Computed values

Crystal	Space group	Theory	Remark	GaN–AlN mixing energy (F-43m endmembers as reference) [meV atom⁻¹]
GaAl₃N₄	#215	WC	doubtful: it includes the strain energy of another functional's geometry	0.082
CuAu-ordered AlGaN2	P-4m2	DFT (LDA)	doubtful: it includes the strain energy of another functional's geometry	-3.091